First-principles data

amorphous InGaZnO4 with a low mass density of 4.75 g cm⁻³, Zn atom (bonded to 4 O; 3.69 Å from the defect) at interstitial H (charge +1; as a hydroxyl; nearest metals In at 2.6 Å, In at 2.6 Å, Zn at 3.7 Å, Zn at 3.7 Å and Zn at 3.8 Å) by DFT (r2SCAN) (remark: not checked against measurements; a learned potential made the glass; without the cell's charged background, about 0.2 eV higher per unit of positive charge; with the core hole its sign may differ) => initial-state Zn 1s binding-energy shift (relative to its element's mean in the defect-free film) -0.58 eV, initial-state Zn 1s binding-energy shift (relative to the same atom without the defect) -0.05 eV
amorphous SiO2 with 4.1 OH per nm², C atom (in C3H7Cl2Si; bonded to 2 H and 2 C) of the adsorbed product of the step O-H* + Si(nPr)Cl3 → O-Si(nPr)Cl2* + HCl, coverage 0.69 per nm² by HSE06 ΔSCF on r²SCAN+rVV10 geometries (remark: not checked against measurements; one small patch, and a learned potential made the glass; the surface is metastable, as it has a lower form; the product may have lower forms) => core-level C 1s binding-energy shift (relative to C bonded to 2 H and 2 C in gaseous Si(nPr)Cl3) -0.53 eV